I41/amd SrCu2O2(100) on R-3m MgB9N(0001) was studied in r2SCAN+rVV10, where its ideal work of separation equals 1.34 J m⁻², its shortest nearest-neighbour distance across the interface equals 1.96 Å and its dipole-induced potential shift at the interface equals -0.321 eV.
a LiGa(110)/Cu(110) stack, lattice match 4 was studied in r2SCAN+rVV10, where its ideal work of separation equals 2.36 J m⁻², its shortest nearest-neighbour distance across the interface equals 2.42 Å and its work function difference (LiGa minus Cu) equals -0.448 eV.
Within r2SCAN+rVV10, a HgCdO<sub>2</sub>(100)/hexagonal GaN(10-10) stack is found to have an ideal work of separation of 0.980 J m⁻², a shortest nearest-neighbour distance across the interface of 1.47 Å and a dipole-induced potential shift at the interface of 0.543 eV.
Within r2SCAN+rVV10, a Mg<sub>3</sub>Nb<sub>6</sub>O<sub>11</sub>(01-12)/Te(10-10) stack is found to have an ideal work of separation of 1.39 J m⁻², a shortest nearest-neighbour distance across the interface of 2.79 Å and a dipole-induced potential shift at the interface of -1.08 eV.
V(110) on TiAl-ended Ti3AlN(001) (antiperovskite structure) was studied in r2SCAN+rVV10, where its ideal work of separation equals 3.74 J m⁻², its work of adhesion (capped at twice the metal surface energy) equals 3.74 J m⁻², its θ<sub>c</sub> equals 73.7 degrees and its interfacial distance equals 2.24 Å.
a SrHg(110)/SiGe(110) stack, lattice match 2 was studied in r2SCAN+rVV10 (remark: this method failed a lab check: work of separation), where its ideal work of separation equals 1.86 J m⁻².
Within r2SCAN+rVV10, a La<sub>2</sub>BiO<sub>2</sub>(101)/YNi<sub>2</sub>(110) stack is found to have an ideal work of separation of 2.36 J m⁻², a shortest nearest-neighbour distance across the interface of 1.97 Å and a work function difference (La<sub>2</sub>BiO<sub>2</sub> minus YNi<sub>2</sub>) of -0.948 eV.
Within r2SCAN+rVV10, a HfS<sub>2</sub>(0001)/CaMg<sub>2</sub>Bi<sub>2</sub>(0001) stack is found to have an ideal work of separation of 0.540 J m⁻², a shortest nearest-neighbour distance across the interface of 2.62 Å and a dipole-induced potential shift at the interface of 1.40 eV.
Within r2SCAN+rVV10, a RbCl(100)/Ba<sub>4</sub>As<sub>2</sub>O(001) stack is found to have an ideal work of separation of 0.295 J m⁻², a shortest nearest-neighbour distance across the interface of 3.21 Å and a dipole-induced potential shift at the interface of -0.489 eV.
Within r2SCAN+rVV10, an Al(100)/Ir<sub>3</sub>Si<sub>4</sub>(100) stack is found to have an ideal work of separation of 2.80 J m⁻², a shortest nearest-neighbour distance across the interface of 2.41 Å and a work function difference (Al minus Ir<sub>3</sub>Si<sub>4</sub>) of -0.453 eV.
the TaN(10−10) (tungsten carbide type)–CuZn(110) interface was studied in r2SCAN+rVV10, where its ideal work of separation equals 1.78 J m⁻², its work of adhesion (capped at twice the metal surface energy) equals 1.78 J m⁻², its θ<sub>c</sub> equals 84.2 degrees and its interfacial distance equals 2.00 Å.
P6/mmm SrPd5(0001) on Fm-3m Au(111) was studied in r2SCAN+rVV10, where its ideal work of separation equals 2.87 J m⁻², its shortest nearest-neighbour distance across the interface equals 2.64 Å and its work function difference (SrPd<sub>5</sub> minus Au) equals -0.0961 eV.
a V<sub>2</sub>AlC(0001)/Ru(0001) stack, lattice match 2 was studied in r2SCAN+rVV10, where its ideal work of separation equals 6.10 J m⁻², its shortest nearest-neighbour distance across the interface equals 2.31 Å and its work function difference (V<sub>2</sub>AlC minus Ru) equals -0.131 eV.
a VH<sub>2</sub>(111)/AlN(10-10) stack was studied in r2SCAN+rVV10 (remark: this method failed a lab check: work of separation), where its ideal work of separation equals 2.25 J m⁻².
Within r2SCAN+rVV10, a Co<sub>2</sub>MnAl(110)/ZrTe<sub>3</sub>(001) stack is found to have an ideal work of separation of 1.75 J m⁻², a shortest nearest-neighbour distance across the interface of 2.49 Å and a work function difference (Co<sub>2</sub>MnAl minus ZrTe<sub>3</sub>) of -0.153 eV.
a fcc Co(111)/YGa<sub>2</sub>(0001) stack was studied in r2SCAN+rVV10, where its ideal work of separation equals 3.39 J m⁻², its shortest nearest-neighbour distance across the interface equals 2.55 Å and its work function difference (Co minus YGa<sub>2</sub>) equals 0.944 eV.